DFT results

Formula, Space group, System, Functional, Remark, Result
orthorhombic scandium titanium nitride (Sc2TiN3), "Immm, No. 71", -, hybrid DFT (HSE06), -, ΔE_f -2.00 eV/atom
triclinic calcium ruthenium nitride (Ca4RuN4), "P-1, No. 2", -, r²SCAN50, -, theoretical E_gap 3.64 eV
Li2CaPbBr6, R3, -, DFT (r2SCAN), -, static ε_r 11.7
trigonal V5Mo intermetallic, "P-3m1, No. 164", (0001)-plane biaxial strain: +1.2%, DFT (r2SCAN), without LO-TO splitting, highest-frequency Γ mode without LO–TO splitting 287 cm⁻¹
trigonal ordered W0.75Mo0.25Se0.5Te1.5, "P3m1, No. 156", under uniaxial strain of +1.2% in the [1-100] direction, r²SCAN+rVV10, -, length of lattice vector a 3.503 angstrom; length of lattice vector c 27.86 angstrom; theoretical density 8.872 g/cc; average nearest-neighbor distance 2.676 angstrom; shortest W–neighbor distance in the first coordination shell 2.571 angstrom; maximum first-shell W–neighbour separation r_max 2.720 angstrom
orthorhombic sodium calcium chloride (Na2CaCl4), "Cmmm, No. 65", -, DFT (LDA), -, m_e* 0.41 mₑ
tetragonal ordered CsK0.5Rb0.5Se, "P-4m2, No. 115", -, HSE03+SOC, -, lowest zone-centre optic mode frequency (negative when imaginary) 36.79 cm⁻¹
orthorhombic RhPt2Zn intermetallic, "Cmmm, No. 65", (001)-plane biaxial strain: -1.5%, DFT-PBEsol, -, volume per atom 13.9 Å³/atom
cubic MgScZnSn intermetallic, "F-43m, No. 216", -, DFT (r2SCAN), -, theoretical density 5.173 g/cc; average nearest-neighbor distance 2.978 angstrom; length of lattice vector a 6.877 angstrom; mean Zn-site bond distance (CN = 8) 2.978 angstrom
tetragonal sodium silver aluminum sulfide (NaAgAl2S4), "I-4, No. 82", (001)-plane biaxial strain: -2%, PBEsol+D3(BJ), -, theoretical min. direct gap 2.575 eV
LaTiRh2Zn, I-4m2, on the lattice of LaTiPt2Zn, r²SCAN+rVV10, -, electronic density of states near the Fermi level (within about 0.2 eV) 0.662 states/eV per atom
Pd5Sn, R32, -, hybrid DFT (HSE06), -, volume per atom 15.6 Å³/atom